DFT results

r²SCAN gives Y2ScNi2 (R-3) a mass density of 5.37 g/cm^3, an energy relative to the most stable decomposition products of 24 meV atom⁻¹, an E_coh of 4.63 eV atom⁻¹ and a D(EF) of 0.96 per eV per atom.
r²SCAN gives ZrTi2O6 (Pbcn) a mass density of 4.95 g/cm^3, an energy relative to the most stable decomposition products of -1 meV atom⁻¹ and an E_coh of 7.02 eV atom⁻¹. In experiments on it, the density is 4.77 g/cm³ (srilankite).
r²SCAN+rVV10 gives Hf4In2C3 (P-3m1) a mass density of 11.30 g/cm^3, an energy relative to the most stable decomposition products of 43 meV atom⁻¹, an E_coh of 6.98 eV atom⁻¹ and a D(EF) of 0.34 per eV per atom.
r²SCAN predicts that Cs2Mg2W3O12 (P213) has a mass density of 5.41 g/cm^3, an energy relative to the most stable decomposition products of -2 meV atom⁻¹ and an E_coh of 5.86 eV atom⁻¹.
r²SCAN gives Pd3Cu (I4/mmm) a mass density of 11.22 g/cm^3, an energy relative to the most stable decomposition products of 5 meV atom⁻¹, an E_coh of 4.10 eV atom⁻¹ and a D(EF) of 1.04 per eV per atom.
r²SCAN predicts that Y7SnN7 (P4/mmm) has a mass density of 5.97 g/cm^3, an energy relative to the most stable decomposition products of 75 meV atom⁻¹, an E_coh of 6.13 eV atom⁻¹ and a D(EF) of 0.07 per eV per atom.
PBEsol gives TaGa2Si (Cmmm) a mass density of 9.45 g/cm^3, an energy relative to the most stable decomposition products of 300 meV atom⁻¹ and a D(EF) of 0.45 per eV per atom.
r²SCAN predicts that In2HfO5 (Pnma) has a mass density of 7.91 g/cm^3, an energy relative to the most stable decomposition products of 109 meV atom⁻¹ and an E_coh of 5.64 eV atom⁻¹.
r²SCAN gives Ca4Ni13 (R-3m) a mass density of 6.06 g/cm^3, an energy relative to the most stable decomposition products of 70 meV atom⁻¹, an E_coh of 4.09 eV atom⁻¹ and a D(EF) of 0.72 per eV per atom.
r²SCAN predicts that Ho6MgBi2 (P-62m) has a mass density of 9.08 g/cm^3.
r²SCAN gives Zr30BeIn4CBi18 (P-31m) a mass density of 9.48 g/cm^3, an energy relative to the most stable decomposition products of 28 meV atom⁻¹, an E_coh of 4.79 eV atom⁻¹ and a D(EF) of 0.45 per eV per atom.
r²SCAN predicts that Eu2Hf7N11 (C2/m) has a mass density of 11.07 g/cm^3, an energy relative to the most stable decomposition products of -3 meV atom⁻¹, an E_coh of 6.92 eV atom⁻¹ and a D(EF) of 0.45 per eV per atom.